Calculated properties

We ran DFT (LDA) on SiGe [Pmm2] and found that its B<sub>0</sub> is 86 GPa.

We ran r2SCAN+rVV10 on SnPBr [P3m1] and found that its calculated minimum vertical band gap is 1.358 eV.

We ran rigid-ion Morse (force field) on SnTiCaSrO<sub>6</sub> [I-4, No. 82] and found that its mean atomic volume is 12 Å^3/atom.

We ran DFT-PBEsol on a two-dimensional (2D) nanosheet of Zr<sub>2</sub>HfS<sub>6</sub> (in-plane uniaxial ε = +3%, ⊥ shortest lattice translation, other dimensions kept constant) and found that its total energy per atom referenced to zero strain is 7.882 meV atom⁻¹ and its uniaxial stress (tension positive) is 2.246 N/m.

We ran PET-MAD-S 1.6+D3(BJ) (machine-learned potential) on LuAgPF [R3m] (remark: without LO-TO splitting) and found that its ω<sub>max</sub>(Γ) is 322 cm-1.

When GaIn<sub>3</sub>P<sub>4</sub> [P-43m, No. 215] is calculated with DFT-PBE, the mean atomic volume is 25 Å^3/atom.

We ran DFT (LDA) on SnWS<sub>4</sub> [P-6m2, No. 187] and found that its ΔE<sub>f</sub> is -0.5 eV atom⁻¹.

We ran BLYP on LaScTa2O8 [Cm] (remark: doubtful: it includes the strain energy of another functional's geometry) and found that its ΔE<sub>f</sub> is -3.4 eV atom⁻¹.

When CuAu-I-type PdMn is calculated with MS2 (remark: doubtful: it includes the strain energy of another functional's geometry), the ΔE<sub>f</sub> is -0.4 eV atom⁻¹.

We ran CHGNet 0.3.0 (machine-learned potential) on CoPtB<sub>2</sub> [I-4m2, No. 119] (ε<sub>biax</sub> = +1.5% in the (001) plane, all other strains zero) and found that its total energy per atom referenced to zero strain is 7.237 meV atom⁻¹ and its average in-plane normal stress (+ tensile, − compressive) is 7.889 GPa.

We ran HSE06@PBE on Mo<sub>2</sub>W<sub>2</sub>S<sub>7</sub>Se [P3m1, No. 156] (ε<sub>biax</sub> = -1.5% in the (0001) plane) (remark: doubtful: the k-points may have missed a band edge, or a crossing of bands) and found that its calculated E<sub>gap</sub> is 1.2 eV.

We ran DFT-PBEsol on AlPtCo<sub>2</sub> [Pmmm, No. 47] and found that its net spin moment is 0.6 μB per atom.

When SnSi<sub>4</sub>Ge<sub>5</sub> [Cm, No. 8] (under uniaxial strain of +0.75% in the [010] direction) is calculated with GFN1-xTB (tight binding), the mean atomic volume is 24 Å^3/atom.

When Fe<sub>2</sub>NaO<sub>3</sub> [P-3m1, No. 164] (+1.5% axial strain along [1-100] at fixed cross-section) is calculated with DFT-PBE (remark: not the ground state), the calculated E<sub>gap</sub> is 0.0 eV.

We ran GFN1-xTB (tight binding) on SnSi<sub>5</sub>C<sub>6</sub> [P3m1, No. 156] (remark: without LO-TO splitting) and found that its ω<sub>max</sub>(Γ) is 881 cm-1.

When GeSi5N8 [R-3m] (+0.75% biaxial strain in the (0001) plane) is calculated with DFT-PBEsol, the calculated minimum vertical band gap is 2.272 eV.

We ran DFT-PBE on MoCSi [I4mm, No. 107] (ε<sub>biax</sub> = -0.8% in the (001) plane) and found that its mean atomic volume is 12 Å^3/atom.

When CaCuGeSe3 [P-6] is calculated with DFT-PBE, the mean atomic volume is 24 Å^3/atom.

When Rh<sub>3</sub>YC [Pm-3m, No. 221] is calculated with DFT-PBE, the mean atomic volume is 15 Å^3/atom.

We ran DFT-PBEsol on LiNi [Pm-3m] (remark: doubtful) and found that its nearest-neighbor distance averaged over all atoms is 2.416 Å and its average distance from the Ni site to its 8 nearest neighbors is 2.416 Å.

We ran rev-vdW-DF2 on Mo<sub>3</sub>WS<sub>4</sub>Te<sub>4</sub> [Pm, No. 6] (ε<sub>biax</sub> = -1.5% in the (001) plane) and found that its mean atomic volume is 21 Å^3/atom.

When NbTaP<sub>2</sub> [P-6m2, No. 187] is calculated with vdW-DF-C09, the electronic DOS in a window of about ±0.2 eV centered on the Fermi energy is 0.194 states/eV per atom and the Fermi velocity averaged over the Fermi surface is 3.338 10⁵ m/s.

We ran DFT-PBE on tetragonal scheelite NaO<sub>4</sub>I (ε<sub>biax</sub> = -1.5% in the (001) plane) and found that its unit-cell edge length a is 5.351 Å, its c is 12.39 Å, its density ρ is 4.005 g/cm^3, its nearest-neighbor distance averaged over all atoms is 1.921 Å, its smallest first-neighbour distance of sodium is 2.524 Å and its distance from sodium to the furthest atom in its first coordination sphere is 2.671 Å. Experiment gives unstrained NaO4I (scheelite type, I41/a) a = 5.32, c = 11.93 Å. Experiment gives unstrained NaO4I (tetragonal, I41/a) a density of 4.12 g/cm³ (single crystal).

When NbHf<sub>2</sub>N<sub>3</sub> [I4/mmm, No. 139] (+2.4% axial strain along [001] at fixed cross-section) is calculated with DFT (r2SCAN), the nearest-neighbor distance averaged over all atoms is 2.209 Å, the smallest first-neighbour distance of nitrogen is 2.174 Å and the distance from nitrogen to the furthest atom in its first coordination sphere is 2.378 Å.